DFT results

r2SCAN shifted to the HSE06 gap gives MgAs2O6 [P-31m] a long-wavelength refractive index of 1.83, an optical permittivity ε_opt of 3.37, a refractive index at 589 nm of 1.86, a zero-frequency electronic birefringence Δn(0) of 0.081, a birefringence (λ = 589 nm) of 0.084 and a constringence of 59.
r2SCAN+rVV10 predicts that SrCeP2 [R-3m] has a modulus of rigidity of 40.5 GPa, an E-modulus of 101 GPa, a Poisson ratio of 0.25, a calculated density of 4.54 g cm⁻³, a B of 67.8 GPa and a universal anisotropy factor A_U of 0.60.